Simulation summary

- tetragonal Ca$_2$NbPbO$_6$ (space group P4/mmm, No. 123): vdW-DF-C09 heat of formation -2.43 eV atom⁻¹
- NiCuAl2 (space group P4/mmm), +3% uniaxial strain along [001]: r2SCAN frequency of the lowest Γ-point optical mode (negative values denote imaginary frequencies) 151.7 cm-1